Calculated properties

| crystal | case | functional | remark | result |
|---|---|---|---|---|
| amorphous oxide with a metal composition of In:Ga:Zn = 1:1:4 | O atom (bonded to 1 Ga and 2 Zn at 1.84 to 1.94 Å), melt-quench model no. 4, without defects | r²SCAN | such values missed their lab check; a learned potential made the glass | electric quadrupole coupling constant C_Q of the O-17 nucleus 1.75 MHz; EFG tensor asymmetry 0.57 |
| melt-quenched amorphous InGaZnO4 (quench rate 270 K/ps) | In atom (bonded to 5 O at 2.08 to 2.26 Å), melt-quench model no. 4, without defects | r2SCAN with semicore states | such values missed their lab check, which had only other elements; a learned potential made the glass | ¹¹⁵In C_Q -211 MHz |
| (101)-oriented alpha-cristobalite SiO2 with 4.9 Q3 Si-OH surface sites per nm² | band of the O-H stretch of weakly hydrogen-bonded OH bonded to Si (the higher in wavenumber of 2 such; 4 modes per cell) at the reacting site after the step O-H* + MoOCl4 → O-MoOCl3* + HCl, A_cell = 1.6 nm² | r2SCAN+rVV10 | such values missed their lab check in r2SCAN+rVV10; the product may have lower forms; rough for a hydrogen-bonded group | band position with Morse anharmonic correction 3555 cm⁻¹ |
| clean Cu(111) | reaction [C6H6N]* + Ru(EtCp)2 → EtCp* + [C6H6N]Ru(EtCp) (Ru(EtCp)2 = bis(ethylcyclopentadienyl)ruthenium) at a full inhibitor layer of aniline (bound by aniline → C6H6N* + ½ H2; 5.4 per nm²), surface cell area 1.48 nm², p = 10 Pa | transition-state theory on r2SCAN+rVV10 | not checked against measurements; a surface atom is drawn up, over an unknown barrier; from a constrained structure, not a true saddle; with estimated vibrations | Arrhenius activation energy referenced to the adsorbed state at 250 °C 3.20 eV; log₁₀ of the Arrhenius prefactor for the surface reaction starting from the adsorbed state, in s⁻¹, at 250 °C 13.9; log10 of the surface reaction rate constant relative to the adsorbed state, k in s⁻¹, T = 250 °C -16.9; log10 of the reaction probability per impingement at T = 250 °C -31.7 |
| antipolar orthorhombic (Pbca) HfO2 with Si on 6.25% of the cation sites | clamped to the polar phase's (001) plane at 0% biaxial strain, in its own lowest orientation, one quasi-random Hf30Si2O64 cell | r2SCAN+rVV10 | - | average Bader charge per Si atom 3.26 e; average Bader charge per Hf atom 2.73 e; average Bader charge per O atom -1.38 e |
| an isolated pair of neutral Cd and Tl atoms | lowest electronic state found, relative to the separate atoms | scalar-relativistic Hartree-Fock | not checked against measurements; lacks spin-orbit coupling, which matters here | interaction energy ΔE_int at 1.2 Å 147.0 eV; interaction energy ΔE_int at 1.3 Å 96.56 eV; interaction energy ΔE_int at 1.4 Å 63.48 eV; interaction energy ΔE_int at 1.5 Å 42.03 eV; interaction energy ΔE_int at 1.6 Å 28.09 eV; interaction energy ΔE_int at 1.8 Å 13.01 eV |
| pristine α-Al2O3(0001) | surface Al atom (bonded to 3 O, and to O of the adsorbate; 0.3 Å above the adsorbate-free surface's top heavy atom) beside intact adsorbed HCOOH, adsorbed at an areal density of 0.73/nm² | HSE06 ΔSCF on r2SCAN+rVV10 geometries | its calibration, in a metal, may not carry over; at best metastable, as a reacted form is lower | Al 2p3/2 XPS binding energy referred to the vacuum level of the surface before adsorption and calibrated to a single measured peak 78.59 eV |
| wurtzite GaN with Sc on 50% of the cation sites | (0001) film at +3% biaxial strain, one quasi-random Ga24Sc24N48 cell | LDA | not checked against measurements | electromechanical coupling factor kt² 43.1 % |